DFT results

Compound & Functional & Remark & Result \\
\hline
melt-quenched amorphous (HfO2)0.61(TiO2)0.39 & r2SCAN+rVV10 & a learned potential made the glass & dens. 7.487 g/cm^3; modulus of elasticity in tension 146 GPa; ⟨CN_cation⟩ 6.13; average bond length 2.046 angstrom; energy of formation from the elements -3.57 eV atom⁻¹ \\
a-Ni76Mo24 & DFT-r2SCAN & a learned potential made the glass & dens. 9.537 g/cm^3; mean coordination number (MCN) 12.3; average bond length 2.545 angstrom; energy of formation from the elements 0.114 eV atom⁻¹ \\
amorphous Si43Ta37La20 oxynitride with 40% N & a learned potential & - & dens. 5.772 g/cm^3; number density n 71.42 atoms/nm³; ⟨CN_cation⟩ 5.185 \\
amorphous Si22Te50S28 & r2SCAN+rVV10 & a learned potential made the glass & dens. 3.974 g/cm^3; modulus of elasticity in tension 15.3 GPa; mean coordination number (MCN) 2.48; average bond length 2.430 angstrom; energy of formation from the elements -0.224 eV atom⁻¹ \\
melt-quenched amorphous Si0.57Al0.43O0.647N0.759 & r2SCAN+rVV10 & a learned potential made the glass & dens. 2.929 g/cm^3; modulus of elasticity in tension 177 GPa; ⟨CN_cation⟩ 4.09; average bond length 1.763 angstrom; energy of formation from the elements -1.97 eV atom⁻¹ \\
melt-quenched amorphous (HfO2)0.633(TiO2)0.256(La2O3)0.111 & r2SCAN+rVV10 & a learned potential made the glass & dens. 7.608 g/cm^3; modulus of elasticity in tension 126 GPa; ⟨CN_cation⟩ 6.41; average bond length 2.170 angstrom; energy of formation from the elements -3.67 eV atom⁻¹ \\
a-W63B37 & DFT-r2SCAN & a learned potential made the glass & dens. 15.99 g/cm^3; mean coordination number (MCN) 11.5; average bond length 2.603 angstrom; energy of formation from the elements 0.0417 eV atom⁻¹ \\
amorphous Hf52Nb28Ba20 oxide & r2SCAN+rVV10 & a learned potential made the glass & dens. 6.923 g/cm^3; modulus of elasticity in tension 91.9 GPa; ⟨CN_cation⟩ 6.36; average bond length 2.244 angstrom; energy of formation from the elements -3.42 eV atom⁻¹ \\
a-Fe67Y19Ni6B8 & DFT-r2SCAN & a learned potential made the glass & dens. 6.545 g/cm^3; mean coordination number (MCN) 11.8; average bond length 2.724 angstrom; energy of formation from the elements 0.0664 eV atom⁻¹ \\
melt-quenched amorphous Ge48Te5Se47 & r2SCAN+rVV10 & a learned potential made the glass & dens. 4.801 g/cm^3; modulus of elasticity in tension 28.4 GPa; mean coordination number (MCN) 2.96; average bond length 2.499 angstrom; energy of formation from the elements -0.113 eV atom⁻¹ \\
melt-quenched amorphous Ge32As16Te40Se12 & r2SCAN+rVV10 & a learned potential made the glass & dens. 5.136 g/cm^3; modulus of elasticity in tension 23.7 GPa; mean coordination number (MCN) 2.79; average bond length 2.569 angstrom; energy of formation from the elements 0.0237 eV atom⁻¹ \\
amorphous Zr53Cu47 & DFT-r2SCAN & a learned potential made the glass & dens. 7.321 g/cm^3; mean coordination number (MCN) 12.2; average bond length 2.926 angstrom; energy of formation from the elements -0.0409 eV atom⁻¹ \\